First-principles data

1. alpha-quartz SiO2 (space group P3221), interstitial Ir, charge +2, spin 1/2, about C1 symmetry, nucleus: Ir with 5 O at 2.01 to 2.47 Å, part of the defect and with the most spin: HSE (remark: transition-metal guests' couplings missed their lab check; much of the isotropic part may be the PAW potential's error; the PAW potential made test molecules' isotropic parts too large; the orbital term is left out, and may be large; the isotropic part lacks core polarization; in a test radical the isotropic part was over 25% off the all-electron value) isotropic ¹⁹³Ir hyperfine coupling a 192 MHz